CuAsO₄ (space group C2/c), N-for-O substitution (site 2 of 2), 12.5% N | LDA+U | M_tot per cell: 1 μB | largest single-site spin moment (m_max): 0.847 μB
Pb₂CdO₂I₂, N-for-O substitution in a sheet, 1 in 10 | hybrid DFT (HSE06) | ionisation energy: 6.1 eV